Simulation summary

With r2SCAN+U+rVV10, we obtain for monoclinic LiMn₃Cl₈ (lithium manganese chloride) (C2/m, No. 12) a ΔE_f of -1.57 eV atom⁻¹.

Calculations on tetragonal Ca-Hf-Ni compound CaHfNi₂ (P4/mmm, No. 123) with r²SCAN yield a density of states at the Fermi level with spin-orbit coupling of 0.59 per eV per atom and a binding energy per atom relative to free atoms (SOC included) of 4.58 eV atom⁻¹.